First-principles data

formula  symmetry  system  method  result
Hf3ZrO8  Pmm2  +1.6% biaxial strain in the (001) plane  DFT (PBE)  longest distance from Zr to its first shell of neighbours 2.092 Å; strain normal to the (001) plane -0.592 %
Ti₂ZrHfO₈  Cmm2  under uniaxial strain of -1% in the [100] direction  r2SCAN meta-GGA  longest distance from Zr to its first shell of neighbours 2.093 Å; mean transverse strain 0.133 %
TiZrPb₂O₆  Pmm2  under 15 GPa pressure  r2SCAN meta-GGA  longest distance from Zr to its first shell of neighbours 2.132 Å; change in volume -9.339 %
Zr₅HfN₆  C2/m  under uniaxial strain of +1% in the [010] direction  DFT (PBEsol)  longest distance from Zr to its first shell of neighbours 2.309 Å; mean transverse strain -0.273 %
ZrCaO₃  Cm  -1.6% (010) biaxial strain  r2SCAN meta-GGA  longest distance from Zr to its first shell of neighbours 2.264 Å; strain normal to the (010) plane 1.516 %
KBiZr2O6  Pmm2  -  DFT (PBE)  longest distance from Zr to its first shell of neighbours 2.275 Å
ZrNb5  P2/m  +0.75% uniaxial strain along [010]  DFT (PBE)  longest distance from Zr to its first shell of neighbours 3.413 Å; mean transverse strain -0.328 %
Zr₂PbBaO₆  Pmm2  -  DFT (PBEsol)  longest distance from Zr to its first shell of neighbours 2.194 Å
Mo₂TaZr₂Hf  Imm2  -3% (001) biaxial strain  DFT (PBEsol)  longest distance from Zr to its first shell of neighbours 3.271 Å; strain normal to the (001) plane 3.547 %
ZnNi₂Zr₂Ge  Amm2  -  DFT (PBE)  longest distance from Zr to its first shell of neighbours 3.346 Å
TiZr₂HfO₈  Pm  -1.2% (001) biaxial strain  DFT (PBEsol)  longest distance from Zr to its first shell of neighbours 2.260 Å; strain normal to the (001) plane 1.058 %
Sn₂Ni₈ZrBa  Cmmm  under uniaxial strain of -0.75% in the [100] direction  DFT (PBE)  longest distance from Zr to its first shell of neighbours 3.288 Å; mean transverse strain 0.245 %
Zr₂HfO₆  Immm  -  DFT (PBEsol)  longest distance from Zr to its first shell of neighbours 2.196 Å
Pt₃ZrSe₈  P2/m  +0.8% (001) biaxial strain  PBE+D3(BJ)  longest distance from Zr to its first shell of neighbours 2.698 Å; strain normal to the (001) plane -1.149 %
Ti₃ZrSi₃Ge  Pm  +1.6% (001) biaxial strain  DFT (PBEsol)  longest distance from Zr to its first shell of neighbours 2.917 Å; strain normal to the (001) plane -1.351 %
SnZrPb₂O₆  Pmm2  +0.5% (001) biaxial strain  DFT (PBE)  longest distance from Zr to its first shell of neighbours 2.241 Å; strain normal to the (001) plane -0.488 %
Zr4Cr3N7  C2/m  -3% uniaxial strain along [100]  DFT (PBEsol)  longest distance from Zr to its first shell of neighbours 2.275 Å; mean transverse strain 0.702 %
ordered Hf₁.₅Zr₀.₅N  Amm2  under 10 GPa pressure  r2SCAN meta-GGA  longest distance from Zr to its first shell of neighbours 2.247 Å; change in volume -4.408 %
Zr₂TiO₆  Immm  under 1.5 GPa pressure  DFT (PBE)  longest distance from Zr to its first shell of neighbours 2.214 Å; change in volume -0.623 %
ZrPbO₃  Amm2  under 6 GPa pressure  DFT (PBEsol)  longest distance from Zr to its first shell of neighbours 2.162 Å; change in volume -4.012 %
PtZrS₄  P2/m  -1.6% (100) biaxial strain  PBE+D3(BJ)  longest distance from Zr to its first shell of neighbours 2.543 Å; strain normal to the (100) plane 1.294 %
ZrSi2O6  C2  +2.4% uniaxial strain along [010]  DFT (PBEsol)  longest distance from Zr to its first shell of neighbours 1.948 Å; mean transverse strain 0.091 %
ZrO₂  Pca2₁  under uniaxial strain of -1.5% in the [010] direction  DFT (PBE)  longest distance from Zr to its first shell of neighbours 2.293 Å; mean transverse strain 0.432 %
WVZr  Imma  -1.2% (010) biaxial strain  DFT (PBE)  longest distance from Zr to its first shell of neighbours 3.273 Å; strain normal to the (010) plane 1.418 %